Task: estimate the PBEsol result for Rh (space group Fm-3m) ((111)[11-2] shear loading, all other σij = 0) (remark: not checked against measurements).
Answer: engineering shear strain at peak shear stress 15.6 %

Task: estimate the RPBE result for Si (space group Fd-3m) (in shear on (111) along [11-2], other stresses relaxed) (remark: not checked against measurements).
Answer: engineering shear strain at peak shear stress 28 %